| Crystal | System | Theory | Remark | High-frequency dielectric constant along a | b-axis optical permittivity | Optical permittivity ε∞ along c |
|---|---|---|---|---|---|---|
| rutile TiO2–SnO2 with (110) superlattice ordering | 3 and 1 cation planes in turn, stress-free, space group P1, the ideal rutile cell's axes a ≤ b | PBEsol on r2SCAN+rVV10 geometries | this method missed its lab check; the rutile cell can't hold a distortion that may lower it | 6.06 | 6.01 | 7.42 |